DD-r2SCAN gives a defect pair of magnesium on the aluminum site and magnesium on the aluminum site (Mg$_{Al}$–Mg$_{Al}$) in theta-Al$_2$O$_3$ (lowest-energy configuration for each charge state) (remark: the pair may not be bound; the supercell may bias an open shell's anisotropy; not checked against measurements) a lowest principal value of the elastic dipole (positive if it expands the crystal) (charge -1, Fermi level at the valence band top) of 12.8 eV, a middle principal value of the elastic dipole (positive if it expands the crystal) (charge -1, Fermi level at the valence band top) of 15.1 eV and a highest principal value of the elastic dipole (positive if it expands the crystal) (charge -1, Fermi level at the valence band top) of 19.8 eV.

HSE06 predicts that Al on Ge's site next to N on O's site in alpha-quartz GeO2 (P3121) (in its lowest form at each charge) (remark: the pair may not be bound; the supercell may bias an open shell's anisotropy; not checked against measurements) has a lowest principal value of the elastic dipole (positive if it expands the crystal) (charge -1, Fermi level at the valence band top) of 0.0 eV, a middle principal value of the elastic dipole (positive if it expands the crystal) (charge -1, Fermi level at the valence band top) of 0.7 eV and a highest principal value of the elastic dipole (positive if it expands the crystal) (charge -1, Fermi level at the valence band top) of 3.1 eV.